Simulation summary

Compound; Symmetry; Case; experiment; Theory; Remark; Result
Sr3CdNb2O9; P-3m1, trigonal; -; -; PBE; -; "density 5.440 g/cm³; mean distance to the nearest neighbour 2.141 Å; lattice constant a 5.802 Å; lattice constant c 7.382 Å; mean distance from the Cd site to its 6 nearest neighbours 2.237 Å"
CoBN2; P-6m2, hexagonal; -; -; rVV10; -; "density 3.587 g/cm³; mean distance to the nearest neighbour 1.636 Å; lattice constant a 2.834 Å; mean distance from the Co site to its 3 nearest neighbours 1.636 Å"
MnAuNiGe; F-43m; -; -; PBEsol; -; "density 11.26 g/cm³; mean distance to the nearest neighbour 2.638 Å; lattice constant a 6.093 Å; mean distance from the Au site to its 8 nearest neighbours 2.638 Å"
YScInN3; Cmcm, orthorhombic; -; -; PBEsol; -; "density 6.313 g/cm³; mean distance to the nearest neighbour 2.276 Å; lattice constant a 4.678 Å; lattice constant b 13.95 Å; lattice constant c 4.687 Å"
double perovskite Ba2FeWO6; Fm-3m, cubic; (001) in-plane biaxial strain of +2%; -; PBEsol; -; "density 7.539 g/cm³; mean distance to the nearest neighbour 2.138 Å; shortest distance from O to its first shell of neighbours 1.939 Å; longest distance from O to its first shell of neighbours 2.162 Å; strain normal to the (001) plane -1.887 %"
Zn2Ge3Pb3O8; P4mm, tetragonal; -; -; rev-vdW-DF2; -; "density 6.806 g/cm³; mean distance to the nearest neighbour 2.124 Å; lattice constant a 3.867 Å; lattice constant c 17.91 Å; mean distance from the Pb site to its 4 nearest neighbours 2.313 Å"
zinc-blende InP; F-43m; -4.5% biaxial strain in the (001) plane; unstrained InP (cubic, F-43m): density 4.79 g/cm³; PBE; -; "density 4.807 g/cm³; mean distance to the nearest neighbour 2.543 Å; shortest distance from P to its first shell of neighbours 2.543 Å; longest distance from P to its first shell of neighbours 2.543 Å; strain normal to the (001) plane 4.626 %"
La2TiFeO6; P4/mmm; -; -; PBE; -; "density 6.502 g/cm³; mean distance to the nearest neighbour 2.100 Å; lattice constant a 3.909 Å; lattice constant c 7.980 Å; mean distance from the Ti site to its 6 nearest neighbours 1.949 Å"
WTiSSe3; P3m1, trigonal; -; -; r2SCAN+D3(BJ); -; "density 6.756 g/cm³; mean distance to the nearest neighbour 2.499 Å; lattice constant a 3.349 Å; lattice constant c 12.67 Å; mean distance from the Ti site to its 6 nearest neighbours 2.485 Å"
BaWO3; Pm-3m; -; -; r²SCAN; -; "density 9.229 g/cm³; mean distance to the nearest neighbour 2.193 Å; lattice constant a 4.050 Å; mean distance from the W site to its 6 nearest neighbours 2.025 Å"
Lu2Zr2O7 pyrochlore; -; -; -; PBEsol; -; "density 7.838 g/cm³; mean distance to the nearest neighbour 2.113 Å; lattice constant a 10.30 Å; mean distance from the Zr site to its 6 nearest neighbours 2.069 Å"
Hf3SnO8; Pmm2, orthorhombic; -; -; PBEsol; -; "density 9.837 g/cm³; mean distance to the nearest neighbour 2.038 Å; lattice constant a 3.537 Å; lattice constant b 7.162 Å; lattice constant c 5.212 Å; mean distance from the Sn site to its 4 nearest neighbours 2.043 Å"
Ba2ZrHfO6; P4/mmm, tetragonal; -; -; PBE; -; "density 7.082 g/cm³; mean distance to the nearest neighbour 2.278 Å; lattice constant a 4.218 Å; lattice constant c 8.439 Å; mean distance from the Hf site to its 6 nearest neighbours 2.104 Å"
Li2SbNbO6; Amm2, orthorhombic; -; -; PBEsol; -; "density 3.796 g/cm³; mean distance to the nearest neighbour 1.902 Å; lattice constant a 5.649 Å; lattice constant b 6.646 Å; lattice constant c 7.562 Å; mean distance from the Sb site to its 5 nearest neighbours 1.965 Å"
Mo; Im-3m; +1.5% biaxial strain in the (001) plane; unstrained Mo (cubic, Im-3m): density 10.2 g/cm³; PBE; -; "density 9.912 g/cm³; mean distance to the nearest neighbour 2.754 Å; shortest distance from Mo to its first shell of neighbours 2.754 Å; longest distance from Mo to its first shell of neighbours 2.754 Å; strain normal to the (001) plane -0.931 %"
CaMnS3; I4/m, tetragonal; -; -; PBE; -; "density 3.353 g/cm³; mean distance to the nearest neighbour 2.456 Å; lattice constant a 5.862 Å; lattice constant c 11.02 Å; mean distance from the S site to its 2 nearest neighbours 2.425 Å"
Zn5Ga3; R-3m; -; -; PBEsol; -; "density 7.188 g/cm³; mean distance to the nearest neighbour 2.675 Å; lattice constant a 5.882 Å; lattice constant c 12.40 Å; mean distance from the Zn site to its 12 nearest neighbours 2.808 Å"
Bi2Sb2P3Br3; Cm; -; -; PBEsol; -; "density 5.702 g/cm³; mean distance to the nearest neighbour 2.596 Å; lattice constant a 21.12 Å; lattice constant b 3.803 Å; lattice constant c 7.274 Å; β of the conventional cell 97.70 °"
Hf2InC MAX phase; P63/mmc; -; density 11.57 g/cm³ (theoretical density from lattice parameters), a = 3.3, c = 14.73 Å (MAX phase); PBEsol; -; "density 11.68 g/cm³; mean distance to the nearest neighbour 2.466 Å; lattice constant a 3.287 Å; lattice constant c 14.70 Å; mean distance from the Hf site to its 3 nearest neighbours 2.250 Å"
ReMoTe4; P-6m2; -; -; rev-vdW-DF2; -; "density 8.603 g/cm³; mean distance to the nearest neighbour 2.719 Å; lattice constant a 3.587 Å; lattice constant c 13.73 Å; mean distance from the Re site to its 6 nearest neighbours 2.696 Å"
platinum disulfide; P-3m1, trigonal; -; density 7.66 g/cm³ (298 K), a = 3.537 Å (CdI2 type); PBE+D3(BJ); -; "density 8.339 g/cm³; mean distance to the nearest neighbour 2.396 Å; lattice constant a 3.584 Å; lattice constant c 4.639 Å; mean distance from the S site to its 3 nearest neighbours 2.396 Å"
HfZr3S8; P-43m, cubic; -; -; r²SCAN; -; "density 4.766 g/cm³; mean distance to the nearest neighbour 2.533 Å; lattice constant a 6.274 Å; mean distance from the S site to its 10 nearest neighbours 3.009 Å"
Cu2MnHfS4; I-42m, tetragonal; -; -; PBEsol; not the ground state; "density 5.232 g/cm³; mean distance to the nearest neighbour 2.305 Å; lattice constant a 5.405 Å; lattice constant c 10.62 Å; mean distance from the Hf site to its 4 nearest neighbours 2.399 Å"
SrCdSn2O6; R3, rhombohedral; -; -; PBEsol; -; "density 6.397 g/cm³; mean distance to the nearest neighbour 2.120 Å; lattice constant a 5.556 Å; lattice constant c 15.54 Å; mean distance from the Sr site to its 6 nearest neighbours 2.501 Å"